DFT results

Q: What does r2SCAN meta-GGA give for tetragonal CoFeCaGe2 in I-4m2?
A: The average atomic basin volume of calcium from Bader analysis is 13.2 Å3, the average atomic basin volume of iron from Bader analysis is 13.9 Å3, the average atomic basin volume of cobalt from Bader analysis is 14.7 Å3 and the average atomic basin volume of germanium from Bader analysis is 21.0 Å3.

Task: estimate the r2SCAN meta-GGA result for trigonal Al6Ta10B in P-31m.
Answer: average atomic basin volume of tantalum from Bader analysis 17.9 Å3, average atomic basin volume of aluminum from Bader analysis 14.1 Å3 and average atomic basin volume of boron from Bader analysis 13.1 Å3

Q: What does r2SCAN meta-GGA give for tetragonal CuPd3Ca2Ge4 in P-4m2?
A: The average atomic basin volume of calcium from Bader analysis is 13.9 Å3, the average atomic basin volume of palladium from Bader analysis is 21.7 Å3, the average atomic basin volume of copper from Bader analysis is 15.6 Å3 and the average atomic basin volume of germanium from Bader analysis is 19.1 Å3.

Q: What does r2SCAN+rVV10 give for monoclinic TaTlOBr4 in C2?
A: The average atomic basin volume of thallium from Bader analysis is 28.7 Å3, the average atomic basin volume of tantalum from Bader analysis is 11.1 Å3, the average atomic basin volume of oxygen from Bader analysis is 14.4 Å3 and the average atomic basin volume of bromine from Bader analysis is 33.4 Å3.

Q: What does r2SCAN+U give for orthorhombic VK2Br2F4 in Fmmm?
A: The average atomic basin volume of potassium from Bader analysis is 20.6 Å3, the average atomic basin volume of vanadium from Bader analysis is 7.3 Å3, the average atomic basin volume of bromine from Bader analysis is 42.1 Å3 and the average atomic basin volume of fluorine from Bader analysis is 16.8 Å3.

Task: estimate the r2SCAN meta-GGA result for monoclinic Pt3Ge4 in C2/m.
Answer: average atomic basin volume of platinum from Bader analysis 20.0 Å3 and average atomic basin volume of germanium from Bader analysis 15.7 Å3

Task: estimate the r2SCAN meta-GGA result for Tl2Mg2Mo3O12 in P213.
Answer: average atomic basin volume of thallium from Bader analysis 32.4 Å3, average atomic basin volume of magnesium from Bader analysis 4.6 Å3, average atomic basin volume of molybdenum from Bader analysis 11.0 Å3 and average atomic basin volume of oxygen from Bader analysis 17.0 Å3

Q: What does r2SCAN+rVV10 give for orthorhombic MgCa5N in Immm?
A: The average atomic basin volume of calcium from Bader analysis is 21.8 Å3, the average atomic basin volume of magnesium from Bader analysis is 86.0 Å3 and the average atomic basin volume of nitrogen from Bader analysis is 21.9 Å3.

Q: What does r2SCAN meta-GGA give for cubic YLaB12 in Fm-3m?
A: The average atomic basin volume of lanthanum from Bader analysis is 19.4 Å3, the average atomic basin volume of yttrium from Bader analysis is 15.4 Å3 and the average atomic basin volume of boron from Bader analysis is 8.8 Å3.

Task: estimate the r2SCAN meta-GGA result for ScZr2Ga in P4/mmm.
Answer: average atomic basin volume of scandium from Bader analysis 12.9 Å3, average atomic basin volume of zirconium from Bader analysis 21.0 Å3 and average atomic basin volume of gallium from Bader analysis 26.9 Å3

Task: estimate the r2SCAN meta-GGA result for Au5Bi in Cmmm.
Answer: average atomic basin volume of gold from Bader analysis 19.4 Å3 and average atomic basin volume of bismuth from Bader analysis 20.0 Å3

Q: What does r2SCAN+rVV10 give for hexagonal Ag3BO3 (silver orthoborate) in P63/mmc?
A: The average atomic basin volume of silver from Bader analysis is 18.8 Å3, the average atomic basin volume of boron from Bader analysis is 1.5 Å3 and the average atomic basin volume of oxygen from Bader analysis is 12.4 Å3.

Q: What does r2SCAN+rVV10 give for CsAuI2Cl2 in P21/c?
A: The average atomic basin volume of cesium from Bader analysis is 39.3 Å3, the average atomic basin volume of gold from Bader analysis is 25.4 Å3, the average atomic basin volume of iodine from Bader analysis is 45.7 Å3 and the average atomic basin volume of chlorine from Bader analysis is 34.2 Å3.

Q: What does r2SCAN+rVV10 give for hexagonal K3Rb3Se4S2 in P-62m?
A: The average atomic basin volume of rubidium from Bader analysis is 29.5 Å3, the average atomic basin volume of potassium from Bader analysis is 23.4 Å3, the average atomic basin volume of selenium from Bader analysis is 42.1 Å3 and the average atomic basin volume of sulfur from Bader analysis is 37.4 Å3.

Q: What does r2SCAN meta-GGA give for trigonal Ga2Zn2ZrSc in P-3m1?
A: The average atomic basin volume of scandium from Bader analysis is 11.6 Å3, the average atomic basin volume of zirconium from Bader analysis is 16.2 Å3, the average atomic basin volume of zinc from Bader analysis is 17.1 Å3 and the average atomic basin volume of gallium from Bader analysis is 20.3 Å3.

Q: What does r2SCAN meta-GGA give for K2TbIO6 in Fm-3m?
A: The average atomic basin volume of potassium from Bader analysis is 17.0 Å3, the average atomic basin volume of terbium from Bader analysis is 13.7 Å3, the average atomic basin volume of iodine from Bader analysis is 8.2 Å3 and the average atomic basin volume of oxygen from Bader analysis is 14.1 Å3.